{"formula": "a free-standing (100) film of 5 cation layers cut from tetragonal (P42/nmc) Hf0.5Zr0.5O2", "case": "indexed on a 3.6 × 3.6 × 5.2 Å cell, Hf and Zr in alternate planes, bare", "xc": "one-shot HSE06 on r2SCAN+rVV10 orbitals and geometries", "remark": "not checked against measurements", "surface energy σ (mean of both faces) [J/m2]": 1.6, "energy measured from that of the bulk P21/c monoclinic structure [meV per cation]": 845.3, "energy of the parent bulk crystal relative to the bulk monoclinic (P21/c) phase [meV per cation]": 125.5}
{"formula": "HfSi", "sg": "Pnma", "case": "(111) surface, outer planes as cut: Hf/Si/Si/Hf at depths of 0.0/0.7/1.0/1.7 Å, axes: 6.9 × 3.8 × 5.2 Å", "xc": "optB88-vdW//rev-vdW-DF2", "remark": "not checked against measurements", "surface energy σ [J/m2]": 2.3}
{"formula": "unsupported 8-cation-layer (011) slab cleaved from ferroelectric o-ZrO2 (Pca21)", "case": "polarization along c, 1 Cl⁻ adsorbed on the positive surface and 1 H⁺ on the negative surface per 38 Å² cell", "xc": "HSE06 on r2SCAN+rVV10 geometries", "remark": "not checked against measurements", "surface energy σ (mean of both faces, relative to the crystal and free HCl at 0 K) [J/m2]": 1.0, "relative energy ΔE taking the bulk m-phase (P21/c) and isolated HCl at 0 K as zero [meV per cation]": 346.3, "energy of the parent bulk crystal relative to the bulk monoclinic (P21/c) phase [meV per cation]": 62.7}
{"formula": "WSi2(211) surface", "sg": "I4/mmm", "case": "outer planes as cut: W/Si/Si/W at depths of 0.0/0.5/0.9/1.4 Å, axes: 3.2 × 3.2 × 7.9 Å", "xc": "r2SCAN+rVV10//rev-vdW-DF2", "remark": "not checked against measurements", "surface energy σ (at mid-range chemical potentials) [J/m2]": 3.6}
{"formula": "Ti5Si3(10-10) surface", "sg": "P63/mcm", "case": "outer planes as cut: Ti2Si2/Ti2/Ti2/Si2 at depths of 0.0/1.6/2.2/2.5 Å", "xc": "optB88-vdW//rev-vdW-DF2", "remark": "not checked against measurements", "surface energy σ (at mid-range chemical potentials) [J/m2]": 2.3}
{"formula": "a free-standing (101) film of 7 cation layers cut from non-polar orthorhombic (Pbcn) HfO2", "case": "indexed on a 4.9 × 5.7 × 5.2 Å cell, bare", "xc": "LDA on r2SCAN+rVV10 geometries", "remark": "not checked against measurements", "surface energy σ (mean of both faces) [J/m2]": 1.8, "energy measured from that of the bulk P21/c monoclinic structure [meV per cation]": 844.3, "energy of the parent bulk crystal relative to the bulk monoclinic (P21/c) phase [meV per cation]": 184.9, "vacuum-level difference ΔE_vac between the two sides (absolute value) [eV]": 0.28}
{"formula": "(11-20)-cut slab of B4 (wurtzite, P63mc) AlN with 10 cationic layers and vacuum on both sides", "case": "pristine surface", "xc": "PBEsol on r2SCAN+rVV10 geometries", "remark": "not checked against measurements", "surface energy σ (mean of both faces) [J/m2]": 2.4, "relative energy (bulk P63mc wurtzite taken as zero) [meV per cation]": 407.3, "vacuum-level difference ΔE_vac between the two sides (absolute value) [eV]": 0.00}
{"formula": "unsupported 5-cation-layer slab model of the (100) surface of cubic fluorite CeO2 (Fm-3m)", "case": "pristine surface", "xc": "HSE06 on r2SCAN+rVV10 geometries", "remark": "not checked against measurements", "surface energy σ (mean of both faces) [J/m2]": 1.5, "energy relative to the bulk cubic (fluorite, Fm-3m) phase [meV per cation]": 557.2, "vacuum-level difference ΔE_vac between the two sides (absolute value) [eV]": 0.01}
{"formula": "NbAl3(103) surface", "sg": "I4/mmm", "case": "outer planes as cut: Al/Al/Nb/Al at depths of 0.0/0.6/1.2/1.7 Å, axes: 3.8 × 3.8 × 8.6 Å", "xc": "r2SCAN+rVV10//rev-vdW-DF2", "remark": "not checked against measurements", "surface energy σ (at mid-range chemical potentials) [J/m2]": 2.4}
{"formula": "free-standing α-Al2O3(11-20) slab (corundum, R-3c) with 6 cation layers", "case": "1 adsorbed NH3 per face per 36 Å² surface unit cell, indices based on a 4.8 × 4.8 × 13.0 Å unit cell", "xc": "PBEsol on r2SCAN+rVV10 geometries", "remark": "not checked against measurements", "surface energy σ (mean of both faces, relative to the crystal and free NH3 at 0 K) [J/m2]": 1.3, "total energy referenced to the bulk alpha phase (corundum structure, R-3c) and isolated NH3 molecules (T = 0 K) [meV per cation]": 233.8, "binding energy per adsorbed NH3 relative to the pristine film (negative for favorable binding) [eV]": -1.977}
{"formula": "(11-20)-cut slab of B4 (wurtzite, P63mc) GaN with 8 cationic layers and vacuum on both sides", "case": "pristine surface", "xc": "LDA on r2SCAN+rVV10 geometries", "remark": "not checked against measurements", "surface energy σ (mean of both faces) [J/m2]": 2.0, "relative energy (bulk P63mc wurtzite taken as zero) [meV per cation]": 455.8, "vacuum-level difference ΔE_vac between the two sides (absolute value) [eV]": 0.00}
{"formula": "RuAl", "sg": "Pm-3m", "case": "(6 -1 1)-oriented surface, unreconstructed, vicinal to Al-ended (100), third lowest-energy edge termination in PBEsol at midway chemical potentials, whose least coordinated atom is Al with 7 neighbours, with 1 fewer Al atom per period than the crystal and its terraces would have", "xc": "r2SCAN+rVV10 on rescaled PBEsol geometries", "remark": "not checked against measurements; run without spin, though a magnetic state lies lower", "surface energy σ (chemical potentials midway between the pure elements' limits) [J/m2]": 2.2}
{"formula": "TiSi2", "sg": "Fddd", "case": "(110) surface, outer planes as cut: Ti2/Si2/Si2/Ti2 at depths of 0.0/0.7/1.4/2.1 Å, axes: 4.8 × 8.3 × 8.5 Å", "xc": "r2SCAN+rVV10//rev-vdW-DF2", "remark": "not checked against measurements", "surface energy σ (at mid-range chemical potentials) [J/m2]": 2.9}
{"formula": "3-cation-layer brookite TiO2(111) slab in vacuum", "case": "orientation given in the axes of a 9.2 × 5.4 × 5.1 Å cell, both faces clean", "xc": "PBEsol on r2SCAN+rVV10 geometries", "remark": "not checked against measurements", "surface energy σ (mean of both faces) [J/m2]": 0.9, "vacuum-level difference ΔE_vac between the two sides (absolute value) [eV]": 0.00}
{"formula": "Rh2Si(101) surface", "sg": "Pnma", "case": "outer planes as cut: Rh/Rh/Si/Rh at depths of 0.0/0.2/0.5/0.8 Å, axes: 5.5 × 3.9 × 7.4 Å", "xc": "rev-vdW-DF2", "remark": "not checked against measurements", "surface energy σ (at mid-range chemical potentials) [J/m2]": 2.8, "surface energy σ (Si-poor limit) [J/m2]": 2.6, "surface energy σ (Si-rich limit) [J/m2]": 2.9}
{"formula": "CuAl(110) surface", "sg": "C2/m", "case": "outer planes as cut: Cu/Cu/Cu/Al at depths of 0.0/0.4/0.8/1.0 Å, axes: 12.1 × 4.1 × 6.9 Å", "xc": "rev-vdW-DF2", "remark": "not checked against measurements", "surface energy σ (at mid-range chemical potentials) [J/m2]": 1.9, "surface energy σ (Al-poor limit) [J/m2]": 1.9, "surface energy σ (Al-rich limit) [J/m2]": 2.0}
{"formula": "NiAl(401) surface", "sg": "Pm-3m", "case": "off-axis (100) (Al termination), non-reconstructed, step termination of lowest PBEsol energy at midpoint μ, min. coordination 8 at Al, aluminum deficiency of 0.5 atoms/period after accounting for bulk and terraces", "xc": "GGA-PBEsol", "remark": "not checked against measurements", "surface energy σ (chemical potentials midway between the pure elements' limits) [J/m2]": 2.1}
{"formula": "Cu(110) surface", "sg": "Fm-3m", "case": "assuming the surface does not reconstruct", "xc": "RPBE on rescaled PBEsol geometries", "remark": "not checked against measurements", "surface energy σ [J/m2]": 1.3, "observed": "Cu (Fm-3m): mean surface energy 1.67 J/m² (near melting point)"}
{"formula": "free-standing α-Ga2O3(0001) slab (corundum, R-3c) with 6 cation layers", "case": "1 adsorbed H2O per face per 22 Å² surface unit cell, indices based on a 5.0 × 5.0 × 13.4 Å unit cell", "xc": "LDA on r2SCAN+rVV10 geometries", "remark": "the same calculation in r2SCAN+rVV10 missed its lab check", "surface energy σ (mean of both faces, relative to the crystal and free H2O at 0 K) [J/m2]": 0.3, "binding energy per adsorbed H2O relative to the pristine film (negative for favorable binding) [eV]": -1.324}